rhombohedral AlBiO3 (space group R3c) by HSE06 => calculated energy band gap 4.1 eV
As2K2Pt (space group Cmcm) by HSEsol => formation energy -0.6 eV atom⁻¹
RaLaMn2O6 (space group P4/mmm) by r²SCAN => magnetic moment 0.7 μ_B/atom
CdF7TlZr (space group Cmcm) by HSE06 => calculated lowest direct bandgap 6.40 eV
ZrRh (space group Pm-3m) by r²SCAN => magnetic moment 0.0 μ_B/atom
B2MgNi3 (space group P6_222) by linear response in PBEsol => λe-ph 0.10
Li3Fe5S8 (space group P-4), transition: Curie by r2SCAN linear response, mean field => mean-field Curie temperature from linear-response theory 1239 K
F6NbV (space group P-1) by r2SCAN+U fit to orders => Dsw (energy-mapping method) 34 meV Å²